{"compound": "reaction AlH(CH₃)₂* → AlH(CH₃)* + CH₃* on Al/Rh-terminated RhAl(110) precovered with 5.9 Cl per nm²", "system": "1.01 nm² cell", "method": "r2SCAN+rVV10//rev-vdW-DF2", "remark": "this method puts whole depositions too far uphill; a bond is so stretched that an adsorbate may be little more than its pieces; the layer rearranges into a higher form than its reference, and a lower one may exist; it may split as it lands", "reaction energy relative to isolated adsorbed species, without coadsorbate interactions [eV]": -0.01}
{"compound": "dissociation of adsorbed Pt(cyclo[CCHCHCHCH])(CH₃)₃ into Pt(CH₃)₃* and cyclo[CCHCHCHCH]* on Pt(111)", "method": "optB88-vdW//rev-vdW-DF2", "remark": "this method puts whole depositions too far uphill; an adsorbate's ring lies on the surface, and has nearly left its metal; a pose with a barely broken bond is lower", "reaction energy relative to isolated adsorbed species, without coadsorbate interactions [eV]": -0.04}
{"compound": "CHC(CH)O* fragmentation step giving CHCO* + CH* on a RuAl(110) slab with an Al/Ru mixed termination", "method": "optB88-vdW//rev-vdW-DF2", "remark": "not checked against measurements", "reaction energy relative to isolated adsorbed species, without coadsorbate interactions [eV]": -0.62}
{"compound": "the reaction CH3CHCH2* → CH3CHCH* + H* on Al-terminated D023-ZrAl3(110)", "method": "RPBE//rev-vdW-DF2", "remark": "not checked against measurements", "reaction energy relative to isolated adsorbed species, without coadsorbate interactions [eV]": 0.12}
{"compound": "Ru(101̄0) with 1.1 O/nm² on the terrace", "system": "etch step *Ru + *O → RuO(g) (the Ru is an adatom, and takes O from the terrace), 0.92 nm² cell", "method": "RPBE//r2SCAN+rVV10", "remark": "not checked against measurements; its electronic state is in doubt; r2SCAN+rVV10's magnetism here may be an artefact; the open-shell product is less sure", "energy change of reaction through to fully separated products [eV]": 5.18}
{"compound": "reaction Ti(cyclo[CCHCHCHCHCH])* → Ti* + cyclo[CCHCHCHCHCH]* on Si/Ti-terminated C54-TiSi2(131) (axes a < b < c)", "method": "r2SCAN+rVV10//rev-vdW-DF2", "remark": "this method puts whole depositions too far uphill", "reaction energy relative to isolated adsorbed species, without coadsorbate interactions [eV]": 0.84}
{"compound": "otherwise clean Ge(001)-2×1 at ε∥ = −1.5%", "system": "reaction SiH3* → SiH2* + H* (decomposition of an adsorbed fragment; the group's H moves to a surface Ge atom that is two bonds from its site, and its Si atom bonds to a surface Ge atom that is two bonds from its site) at the two atoms of one dimer (Ge-SiH3 and Ge-H), 2.48 nm² cell", "method": "r2SCAN+rVV10", "remark": "not checked against measurements", "ΔE_r to the product at the lowest-energy site found [eV]": -0.28}
{"compound": "H-elimination step SiHN(CH₂CH(CH₃)(O))(CH₃)₂(ad) → SiN(CH₂CH(CH₃)(O))(CH₃)₂(ad) + H(ad) on Ni(111)", "method": "RPBE//rev-vdW-DF2", "remark": "not checked against measurements", "reaction energy relative to isolated adsorbed species, without coadsorbate interactions [eV]": -0.15}
{"compound": "the reaction cyclo[C(CH3)CH2CH2CHCH]* → MeCpH* + H* on Ir(100)", "system": "MeCpH: 1-methylcyclopentadiene", "method": "rev-vdW-DF2", "remark": "not checked against measurements", "reaction energy relative to isolated adsorbed species, without coadsorbate interactions [eV]": -0.87}
{"compound": "reaction Ta(NH3)Cp(CO)* → Ta(NH3)(Cp)* + CO* on N-terminated ε-TaN(10-11)", "method": "optB88-vdW//rev-vdW-DF2", "remark": "this method puts whole depositions too far uphill", "reaction energy relative to isolated adsorbed species, without coadsorbate interactions [eV]": 0.72}
{"compound": "the reaction hfac* → CF3C(O)CC(CF3)O* + H* on Rh(100)", "system": "hfac: hexafluoroacetylacetonate", "method": "rev-vdW-DF2", "remark": "not checked against measurements", "reaction energy relative to isolated adsorbed species, without coadsorbate interactions [eV]": -0.26}
{"compound": "otherwise clean silicon (001)-(2×1) surface", "system": "reaction I* + H* → HI(g) (recombinative desorption) at facing atoms of two dimer rows (Si-I and Si-H), 2.36 nm² cell", "method": "rev-vdW-DF2//r2SCAN+rVV10", "remark": "not checked against measurements; a state with two lone dangling bonds may have a lower, spin-polarized form", "net reaction energy to the desorbed, separated products [eV]": 2.38}
{"compound": "the reaction Si3H8* → SiH3SiH2* + SiH3* on Si-terminated PtSi(011) (axes b < a < c) precovered with 3.8 CH3 per nm²", "system": "1.58 nm² cell", "method": "r2SCAN+rVV10//rev-vdW-DF2", "remark": "not checked against measurements", "reaction energy relative to isolated adsorbed species, without coadsorbate interactions [eV]": -1.74}
{"compound": "amorphous GeO2", "system": "reaction Ge-O + CH3OH → Ge-OCH3 + H-O of one molecule with one Ge-O bond, at one 1.77 Å bond picked for a low transition state, with the attacked Ge bonded to 4 O, and the leaving O to 2 Ge at an angle of 124° to the bond", "method": "r2SCAN+rVV10", "remark": "this method missed its lab check on reaction energies; a learned potential made the glass", "ΔE_rxn (vs. free molecule + empty glass, negative = favourable) [eV]": -0.66}
{"compound": "bare p(2×2)-reconstructed Si₀.₅Ge₀.₅(100) with buckled dimers", "system": "etch step XeF2(g) → F (on 1 Si) + XeF (on 1 Ge) (XeF2 breaking its Xe-F bond), 1.22 nm² cell", "method": "RPBE//r2SCAN+rVV10", "remark": "not checked against measurements; one random arrangement of the alloy", "ΔE_rxn from isolated reactants to product [eV]": -3.39}
{"compound": "reaction Si₃H₈* + Cl* → SiH₃SiH₂SiH₂* + HCl* on Si-terminated NbSi₂(101̄2) precovered with 9.1 Cl per nm²", "system": "1.53 nm² cell", "method": "optB88-vdW//rev-vdW-DF2", "remark": "not checked against measurements; the surface itself rearranges; an adsorbed state may be short-lived; it may split as it lands; the layer rearranges into a higher form than its reference, and a lower one may exist; the layer rearranges into a lower form than its reference; the layer has a lower arrangement that the search missed; the search may have missed a lower arrangement of the layer; may include a further rebuilding of the surface", "reaction energy relative to isolated adsorbed species, without coadsorbate interactions [eV]": 0.63}
{"compound": "the reaction AlH3(N(CH3)3)* → AlH3* + N(CH3)3* on Al-terminated Ni2Al3(10-11)", "method": "RPBE//rev-vdW-DF2", "remark": "this method puts whole depositions too far uphill", "reaction energy relative to isolated adsorbed species, without coadsorbate interactions [eV]": 0.14}
{"compound": "reaction of adsorbed HfF₄ with adsorbed H to form adsorbed HfF₃ and HF on the Si-terminated (210) surface of HfSi (lattice constants b < c < a)", "method": "optB88-vdW//rev-vdW-DF2", "remark": "this method puts whole depositions too far uphill", "reaction energy relative to isolated adsorbed species, without coadsorbate interactions [eV]": 1.87}
{"compound": "Si₄₀O₄₀N₁₈C₁₀H₁₄ model of amorphous SiOCN with 11 at.% hydrogen", "system": "reaction Si-O + H2S → Si-SH + H-O of one molecule with one Si-O bond, at one 1.61 Å bond picked as typical, with the attacked Si bonded to 2 O, 1 N and 1 C, and the leaving O to 2 Si at an angle of 152° to the bond", "method": "r2SCAN+rVV10", "remark": "this method missed its lab check on reaction energies; the glass is a bond-switching model; the attacked bond doesn't fully break", "ΔE_rxn (vs. free molecule + empty glass, negative = favourable) [eV]": 1.94}
{"compound": "amorphous Ta₂O₅ with 4.7 OH groups per square nanometer", "system": "reaction O-H* + O-Zr(NEtMe)3* → (O)2Zr(NEtMe)2* + HNEtMe (later ligand exchange; following O-H* + Zr(NEtMe)4 → O-Zr(NEtMe)3* + HNEtMe; the grafted Zr is bonded to one O and one OH of the surface), 1.27 nm² cell", "method": "RPBE//r2SCAN+rVV10", "remark": "not checked against measurements; one patch of a glass that a learned potential made", "reaction energy to separated products at the most favorable site found [eV]": -0.48}
{"compound": "clean bixbyite Y₂O₃(111) surface", "system": "etch step *OH + *OH → *O + H2O(g) (H2O forming from OH and a neighbouring OH; once the site has reacted with 2 HBr), 1.94 nm² cell", "method": "r2SCAN+rVV10", "remark": "not checked against measurements; the initial surface may have a lower form", "rxn energy (to sep. products) [eV]": 3.55, "ΔE to the adsorbed products, before desorption [eV]": 2.13}
{"compound": "elementary step CH₃OH* → CH₃O* + H* on Cl-covered Mo(110) with 8.9 preadsorbed Cl atoms per nm²", "system": "1.12 nm² cell", "method": "r2SCAN+rVV10//rev-vdW-DF2", "remark": "not checked against measurements; the layer rearranges into a higher form than its reference, and a lower one may exist", "reaction energy relative to isolated adsorbed species, without coadsorbate interactions [eV]": -1.07}
{"compound": "decomposition Al(CH₃)₂Cl* → Al(CH₃)Cl* + CH₃* on θ-CuAl₂(101) with Al/Cu termination", "method": "rev-vdW-DF2", "remark": "this method puts whole depositions too far uphill", "reaction energy relative to isolated adsorbed species, without coadsorbate interactions [eV]": 0.03}
{"compound": "dissociation of adsorbed Al(N(CH₃)₂)F into adsorbed AlF and N(CH₃)₂ on Al-terminated NiAl(100)", "method": "optB88-vdW//rev-vdW-DF2", "remark": "this method puts whole depositions too far uphill", "reaction energy relative to isolated adsorbed species, without coadsorbate interactions [eV]": -0.14}
{"compound": "reaction Si3H8* → SiH3SiH2* + SiH3* on Si-terminated IrSi(011) (axes b < a < c) precovered with 7.6 Si per nm²", "system": "1.57 nm² cell", "method": "r2SCAN+rVV10//rev-vdW-DF2", "remark": "not checked against measurements", "reaction energy relative to isolated adsorbed species, without coadsorbate interactions [eV]": -1.40}
{"compound": "α-cristobalite SiO₂(101) slab with 4.9 single Si–OH groups per square nanometer of surface", "system": "reaction O-Pd(acac)* + HCOOH → O-Pd(O2CH)* + Hacac (co-reactant's ligand exchange; following O-H* + Pd(acac)2 → O-Pd(acac)* + Hacac; the grafted Pd is bonded to one O and one OH of the surface), 1.63 nm² cell", "method": "RPBE//r2SCAN+rVV10", "remark": "not checked against measurements; other bonds change too", "energy of the separated products relative to the separated reactants [eV]": 0.74, "desorption energy of the gas-phase product [eV]": -0.28}
{"compound": "reaction Hf(CH3OH)(MeCp)2(NH2)* → Hf(MeCp)2(NH2)* + CH3OH* on Hf/N-terminated HfN(100)", "method": "optB88-vdW//rev-vdW-DF2", "remark": "this method puts whole depositions too far uphill", "reaction energy relative to isolated adsorbed species, without coadsorbate interactions [eV]": -0.32}
{"compound": "the reaction SiClI3* → SiI3* + Cl* on Si-terminated hexagonal MoSi2(10-11)", "method": "optB88-vdW//rev-vdW-DF2", "remark": "not checked against measurements; the surface itself rearranges; an adsorbate has partly split", "reaction energy relative to isolated adsorbed species, without coadsorbate interactions [eV]": -1.27}
{"compound": "WO₂(ads) → WO(ads) + O(ads) on tetragonal WSi₂(112) (Si termination, Si precoverage 16.9 nm⁻²)", "system": "1.24 nm² cell", "method": "RPBE//rev-vdW-DF2", "remark": "this method puts whole depositions too far uphill; the surface itself rearranges; an adsorbed state may be short-lived; the layer rearranges into a lower form than its reference; the layer has a lower arrangement that the search missed", "reaction energy relative to isolated adsorbed species, without coadsorbate interactions [eV]": -1.16}
{"compound": "SiI₃CH₃(ads) → CH₃(ads) + SiI₃(ads) on ZrSi₂(021) (Si termination, axis order c < a < b)", "method": "optB88-vdW//rev-vdW-DF2", "remark": "not checked against measurements", "reaction energy relative to isolated adsorbed species, without coadsorbate interactions [eV]": -1.09}
{"compound": "*TiCl₄ + *H → *TiCl₃ + *HCl on the mixed Si/Ti-terminated Ti₅Si₃(0001) surface", "method": "RPBE//rev-vdW-DF2", "remark": "this method puts whole depositions too far uphill; the program warned about an electronic state", "reaction energy relative to isolated adsorbed species, without coadsorbate interactions [eV]": 1.36}
{"compound": "amorphous phase of GeS₂", "system": "reaction S-S + NH3 → S-NH2 + H-S of one molecule with one S-S bond, at one 2.02 Å bond picked as typical, with the attacked S bonded to 1 S and 1 Ge, and the leaving S to 1 S and 1 Ge at an angle of 105° to the bond", "method": "r2SCAN on r2SCAN+rVV10 geometries", "remark": "the same calculation in r2SCAN+rVV10 missed its lab check on reaction energies; a learned potential made the glass", "ΔE_rxn (vs. free molecule + empty glass, negative = favourable) [eV]": 0.59}